Calculated properties

[Sn(C2H7O7P2)(H2O)4]⁺ in aqueous solution, roughly square pyramidal, singlet, ligand bound by 1 phosphoryl O, protonated at alcohol O and phosphoryl O ×3; ligand, in any protonation state: 1-hydroxyethane-1,1-diphosphonate / B3LYP-D4/C-PCM with no outer waters / Sn–phosphoryl O bond length 2.191 Å / shortest Sn–O_w bond distance 2.289 Å / longest Sn–water bond distance 2.872 Å